Simulation summary

DFT (LDA) run on wurtzite Al0.83Sc0.17N with 12.5% La on the cation sublattice, stress-free, one quasi-random Al34Sc8La6N48 cell, uniform polarization reversal through the layered hexagonal structure (remark: the same calculation in r2SCAN+rVV10 missed its lab check; real films switch at far lower fields) finished: intrinsic Ec from the steepest slope of the path (forward) = 20.6 MV/cm, Ec,int from the path's maximum slope, backward direction = 25.1 MV/cm
transition-state theory on optB88-vdW//r2SCAN+rVV10 run on pristine Ru(0001), reaction Hf(OiPr)4 → C12H27HfO4* + H* (by C-H scission; Hf(OiPr)4 = tetraisopropoxohafnium), 1.57 nm² cell, gas at 10 Pa (remark: r2SCAN+rVV10 missed its lab check on sticking probabilities; with estimated vibrations) finished: Arrhenius activation energy for reaction from the adsorbed state (250 °C) = 0.68 eV, log10[k(250 °C)/s⁻¹] for the adsorbed precursor state reacting = 7.2, log10 of the reverse rate constant in s⁻¹ at 250 °C = 5.7, log10 of the reactive uptake coefficient at 250 °C = 0.0
LC-ωPBE-D3(BJ)/SMD//B3LYP-D4 run on reaction H2O2 + SiF(OH)2(SiH3) → H2O + SiF(OH)2(OSiH3) in aqueous solution, undissociated molecules at 1 mol/L in pure water, no explicit solvent (remark: checked against only a few measurements) finished: free energy of reaction ΔGr (T = 25 °C) = -532.6 kJ/mol
HSE06 on r2SCAN geometries run on amorphous indium zinc oxide with an atomic In:Zn ratio of 1:2, O atom (neighbours Zn at 2.00 Å (which has 4 O), Zn at 2.10 Å (4 O), In at 2.13 Å (5 O), In at 2.24 Å (6 O); 2.61 Å from the defect) at interstitial H (charge 0; as H on metal; nearest metals Zn at 1.7 Å, Zn at 1.8 Å, Zn at 2.5 Å, Zn at 3.1 Å and In at 3.3 Å) (remark: a learned potential made the glass; the structure isn't a minimum in HSE06; this form is never the stable one in HSE06) finished: ¹⁷O isotropic hyperfine coupling constant = -14.0 MHz, ¹⁷O hyperfine principal value (smallest in magnitude) = 0.8 MHz, intermediate-magnitude ¹⁷O A-tensor principal component = 1.2 MHz, largest-magnitude ¹⁷O A-tensor principal component = -43.9 MHz
r2SCAN+rVV10 run on pristine (100) surface of TiN, reaction HCOOH → O2CH* + H* (by O-H scission, with the H going to the surface's N), 1.16 nm² cell finished: H–N bond length of the newly formed bond in the product = 1.02 Å
r2SCAN+rVV10 run on substrate-free ZrO2 film with a thickness of 6 cation layers, cut parallel to the (100) plane of the polar Pca21 crystal, polar axis c, with 1 × (O added as a peroxide) on each face per 26 Å² cell (remark: not checked against measurements; it may have no barrier to the lower form; only metastable) finished: average bond length in cation layer 1 from the surface (averaged over both surfaces) = 2.110 Å, average bond length in cation layer 2 from the surface (averaged over both surfaces) = 2.128 Å, average bond length in cation layer 3 from the surface (averaged over both surfaces) = 2.135 Å
r2SCAN+rVV10 run on isolated slab with 8 metal-atom layers built from bulk P42/nmc HfO2 in the (112) orientation, indexed on a 3.6 × 3.6 × 5.2 Å cell, with 1 × (O added as a peroxide) on each face per 36 Å² cell (remark: not checked against measurements) finished: effective coordination number CN_eff for cation plane 1, starting from the termination with the higher vacuum level = 5.8, effective coordination number CN_eff for cation plane 2, starting from the termination with the higher vacuum level = 6.1, effective coordination number CN_eff for cation plane 3, starting from the termination with the higher vacuum level = 7.1, effective coordination number CN_eff for cation plane 4, starting from the termination with the higher vacuum level = 6.4, effective coordination number CN_eff for cation plane 5, starting from the termination with the higher vacuum level = 6.0, effective coordination number CN_eff for cation plane 6, starting from the termination with the higher vacuum level = 7.4
B2GP-PLYP-D3(BJ)//ωB97X-D3(BJ) run on dissociative ionization of gaseous Hf(SH)4 by electron impact to give Hf(SH)3 + SH⁺ + 2 e⁻ (remark: not checked against measurements) finished: thermochemical onset at 0 K = 14.51 eV